DFT (r2SCAN) predicts that orthorhombic BaMg2O3 (Immm, no. 71) has a C11 of 176 GPa, a C12 of 108 GPa, a C13 of 70.0 GPa, a C22 of 217 GPa, a C23 of 49.8 GPa and a C33 of 206 GPa.

DFT (r2SCAN) predicts that monoclinic Mg3Au8 (C2/m, no. 12) has a C11 of 167 GPa, a C12 of 111 GPa, a C13 of 95.9 GPa, a C22 of 151 GPa, a C23 of 107 GPa and a C33 of 164 GPa.

DFT (r2SCAN) predicts that monoclinic Zr8C2N3 (C2/m, no. 12) has a C46 of -23.9 GPa.

r2SCAN+rVV10 gives monoclinic Ba6GeP2 (C2/m, no. 12) a C11 of 34.9 GPa, a C12 of 12.9 GPa, a C13 of 14.7 GPa, a C22 of 32.1 GPa, a C23 of 15.4 GPa and a C33 of 31.4 GPa.

r2SCAN+U predicts that tetragonal Mn2ZrGe4O12 (P4/nbm, no. 125) has a C11 of 219 GPa, a C12 of 114 GPa, a C13 of 96.4 GPa, a C33 of 228 GPa, a C44 of 66.3 GPa and a C66 of 70.9 GPa.

r2SCAN+rVV10 gives Rb2TlAs (P21/m) a C46 of 4.1 GPa.

DFT (r2SCAN) predicts that cubic RhSbS (P2_13, no. 198) has a C11 of 269 GPa, a C12 of 61.8 GPa and a C44 of 68.7 GPa.

DFT (r2SCAN) predicts that hexagonal WMoMn2P4 (P-6m2, no. 187) has a C11 of 248 GPa, a C12 of 53.6 GPa, a C13 of 113 GPa, a C33 of 325 GPa and a C44 of 169 GPa.